| formula | space group | case | method | remark | result |
|---|---|---|---|---|---|
| HgZn4STe4 | Imm2 | - | HSE06 | - | length of lattice vector a 4.320 angstrom; b 21.45 angstrom; unit-cell edge length c 6.091 angstrom; density ρ 5.912 g cm⁻³; ⟨dNN⟩ 2.557 angstrom; minimum atomic pair distance r_min 2.347 angstrom |
| YIr2Si2 | Cmme | Ta substituting for Y, 1 in 6 | optB88-vdW | doubtful: it includes the strain energy of another functional's geometry | ΔE_sub 3.1 eV |
| orthorhombic InGaTeS | Ima2, No. 46 | - | PBEsol | - | E_form -0.4 eV/atom |
| tetragonal LaRhGa | P4/nmm, No. 129 | - | HSE06 | - | DOS within ~0.4 eV of EF 0.571 states/eV per atom |
| tetragonal Ru4RhAl5 | P4/mmm, No. 123 | - | PET-OMAD-S (machine-learned potential) | - | cell volume per atom 13 Å3/atom |
| Pd2PtSn2 | Cmc21 | - | PET-OMat-S (machine-learned potential) | - | lowest zone-center optical phonon frequency (negative if imaginary) 51.35 cm^-1 |
| tetragonal La2Ni3P4 | P-4m2, No. 115 | neutral vacancy on the La sublattice, supercell of 36 atoms | GAM | - | DOS within ~0.4 eV of EF 0.530 states/eV per atom |
| rhombohedral LiMgH3 | R-3, No. 148 | Zn on the Li site, sublattice concentration 1/8 | SevenNet-l3i5 (machine-learned potential) | - | ΔE_sub 1.6 eV |
| (100)-oriented tetragonal HfTaN surface | P4/nmm, No. 129 | thickness t = 8.2 Å | HSE06 | - | calculated electronic band gap 0.0 eV |
| β-InSe | - | Ti on the In site, sublattice concentration 1/16 | SOGGA | - | net spin magnetisation per cell 0.995 μ_B; maximum spin magnetic moment on a single atom 0.722 μ_B |
| monoclinic MgCdSSe | Cm, No. 8 | - | r2SCAN+D4 | - | CBM effective mass 0.20 m_e |
| (010)-oriented monoclinic SrZn2F6 surface | C2/m, No. 12 | thickness t = 4.0 Å | LDA | - | E_surf 0.6 J m-2 |
| RuCuZn2 | - | (110) film, thickness ≈ 8 Å | AM05 | - | DOS within ~0.2 eV of EF 0.499 states/eV per atom |
| monoclinic GaAl7P3As5 | Pm, No. 6 | Ge on the Al site (site 6 of 7), sublattice concentration 1/14 | HSE06 | - | calculated maximum bandgap in the neighbourhood of the Fermi energy 1.828 eV; calculated energy gap between occupied and unoccupied states 0.000 eV |
| rhombohedral MgSc2MoO6 | R3, No. 146 | - | PBEsol | - | calculated maximum bandgap in the neighbourhood of the Fermi energy 2.692 eV; calculated energy gap between occupied and unoccupied states 0.000 eV |
| Mn13Si3 | Pm-3m | neutral Mn vacancy (site 1 of 4), 32-atom cell | PBEsol+DMFT | - | max. long-lived d moment (PM state) 2.320 μ_B; largest unscreened (instantaneous) d-shell local moment 2.771 μ_B |
| (110)-oriented cubic ZrNbMn2 surface | Fm-3m, No. 225 | thickness t = 4.4 Å | r2SCAN | - | calculated electronic band gap 0.0 eV |
| rhombohedral GaAl3BAs5 | R3m, No. 160 | - | PBEsol | - | cell volume per atom 21 Å3/atom |
| rhombohedral PtCu6 | R-3m, No. 166 | - | r2SCAN+D3(BJ) | - | DOS within ~0.2 eV of EF 0.287 states/eV per atom |
| CaGeO3 perovskite | Pnma, No. 62 | As on the O site (5-fold site), sublattice concentration 1/24 | r2SCAN | - | net spin magnetisation per cell 1 μ_B; maximum spin magnetic moment on a single atom 0.368 μ_B |
| SrPt2CuSi2 | P-3m1 | (10-10) surface, 3.6 Å film | r2SCAN+SOC | doubtful: it includes the strain energy of another functional's geometry | E_surf 1.7 J m-2 |
| orthorhombic BaLaAuTe3 | Cmcm, No. 63 | neutral vacancy on the La sublattice, 36-atom supercell, elemental reference states | r2SCAN | - | defect formation enthalpy ΔHf 6.8 eV |
| rhombohedral TiV7 | R-3m, No. 166 | Mo on the Ti site, sublattice concentration 1/4 | SOGGA | doubtful: it includes the strain energy of another functional's geometry | ΔE_sub -0.7 eV |
| (11-20)-oriented rhombohedral Co3PdNi surface | R3m, No. 160 | thickness t = 7.6 Å | PBEsol | - | vacuum work function 4.6 eV |
| rhombohedral ScZrP2 | R-3m, No. 166 | neutral N interstitial, 52-atom supercell, elemental reference states | PET-MAD-S 1.6 (machine-learned potential) | - | defect formation enthalpy ΔHf 0.9 eV |
| Ag2Cu2Al | P3m1 | Au substituting for Cu (site 4 of 4), 25% Au | PBEsol | - | DOS within ~0.4 eV of EF 0.290 states/eV per atom |
| trigonal Sr2PtSn6 | P-3m1, No. 164 | - | PBEsol | - | E_form -0.6 eV/atom |
| Ga4NP2As | Cm | (010) surface, 5.6 Å film | r2SCAN+D4 | doubtful: it includes the strain energy of another functional's geometry | E_surf 1.0 J m-2 |
| NaCuF3 | Pnma | (001) surface, 5.4 Å film | HSE12s | - | EA 2.5 eV |
| (100)-oriented monoclinic Pd2Au3Sn2 surface | C2/m, No. 12 | thickness t = 4.6 Å | HSE06 | - | calculated electronic band gap 0.0 eV |
| (010)-oriented orthorhombic RaMg2S3 surface | Immm, No. 71 | thickness t = 5.2 Å | HSE06 | - | EA 2.1 eV |
| ZnInF6 | R-3 | - | PBEsol | - | B0 17 GPa |